Calculated properties

According to r2SCAN+rVV10, the In (101)/MgO (001) interface (remark: this method failed a lab check: a work of adhesion's change between two substrates) has a separation work of 0.480 J/m^2, a W_ad (capped at 2γ_metal) of 0.475 J/m^2 and a contact angle of 94.6 degrees.
According to r2SCAN+rVV10, TmIn3 (111) with a Pd (111) overlayer has an ideal work of separation (W_sep) of 3.52 J/m^2, a minimum atom–atom distance between film and substrate of 2.47 Å and a ΔΦ (Pd relative to TmIn3) of 1.17 eV.
According to r2SCAN meta-GGA, Al2VO4 in Imma has a formation enthalpy of -2.95 eV atom⁻¹.
At the r2SCAN meta-GGA level, the interface between Gd3Si5 and InP (110) shows an interfacial energy γ of -0.0571 J/m^2.